Calculated properties

Q: What does r²SCAN with HSE06 band edges give for potassium replacing barium in orthorhombic Ba1 Ga1 Nd1 O4 (P2_12_12_1) (in the growth that favours it most)?
A: The formation energy with the Fermi level at midgap is -0.42 eV.